Calculated properties

Crystal & Functional & net change in energy since the start [eV] \\
\hline
Si: silicon with 3 O added, structure e5c5d4 & PBEsol & -0.51 \\